Simulation summary

Formula	Symmetry	Functional	Shear modulus [GPa]	Young modulus [GPa]	Poisson ratio	Volumetric mass density [g/cm^3]	Bulk modulus [GPa]	Universal anisotropy
NaGe2N3	Cmc21	DFT (r2SCAN)	85.5	216	0.26	4.78	152	0.26